Calculated properties

HSE06 gives ordered Ba0.25Sr0.75ZnIn [No. 6] a volume per atom of 28.0 Å³ per atom.
OFR2 predicts that Ti2TaCu [No. 123] has an electronic density of states near the Fermi level (within about 0.2 eV) of 1.251 states/eV per atom and an average Fermi velocity of 3.153 10⁵ m/s.
PBEsol gives Cs2RbRhCl6 [No. 225] (+1.5% shear strain between [110] and [001]) (remark: without LO-TO splitting) a highest Γ-point phonon frequency of 330 cm^-1.
r²SCAN gives AgAlC4N4 [No. 215] a ρ of 1.681 g/cm3, a mean nearest-neighbour distance of 1.343 Å, a lattice parameter a of 6.180 Å and an average nearest-neighbor distance at the 4-coordinate Al site of 1.962 Å.
r²SCAN predicts that Hf3W2 [No. 166] has an electronic density of states near the Fermi level (within about 0.2 eV) of 0.686 states/eV per atom.
rSCAN predicts that Sc3N2 [No. 164] (+0.5% biaxial strain in the (0001) plane) has an electronic density of states near the Fermi level (within about 0.2 eV) of 0.320 states/eV per atom.
HISS predicts that RbSnInCl6 [No. 149] has a calculated bandgap energy of 4.39 eV.
TASK predicts that ordered In0.5Al0.5Sb [No. 115] (at 2 GPa) has a calculated Eg^dir of 1.702 eV.